Simulation summary

1. Mg3Zn4Te7 (Cm): PBEsol transverse acoustic velocity vT in polycrystalline form 1.882 km s⁻¹, elastic Debye temperature θD 201.8 K
2. AlAs₂Ga₂N (P3m1): LDA density of states N(E) averaged over approximately EF ± 0.4 eV 0.097 states/eV per atom
3. BiCu₂O₂Se₂Y (Cmm2), Cmm2 ordered phase: r2SCAN ΔE relative to the P4mm configuration 3.965 meV per atom
4. CoIr₂Ni₁₃ (P4/mmm): LDA density of states N(E) averaged over approximately EF ± 0.4 eV 1.764 states/eV per atom, spin polarisation of the electronic states near the Fermi level -43.18 %, largest on-site spin moment 1.630 Bohr magnetons